Task: estimate the PBEsol ΔSCF on r2SCAN+rVV10 geometries result for a surface O atom (bonded to N and 2 Hf; accepting an H bond from O; 0.6 Å below the adsorbate-free surface's top heavy atom) beside reacted ClF3 (split into ClF (with no bond to the surface) and 2 × F (on Hf)) on amine-functionalized monoclinic HfO2(001) bearing 3.8 bridging NH2 and 3.8 bridging OH groups per square nanometer (coverage = 0.95/nm2) (remark: its lab check passed, but had no case like this; the surface is metastable, as it has a lower form; other products may be lower).
Answer: core-level O 1s binding energy (from the vacuum level of the adsorbate-free surface, calibrated to one measured line) 537.38 eV and core-level O 1s binding-energy shift (relative to the substrate's own line) 2.57 eV